ScGa5N6 in P3m1, #156, constrained to the ScAl5N6 lattice
functional: DFT-HSE06
computed band gap: 3.85 eV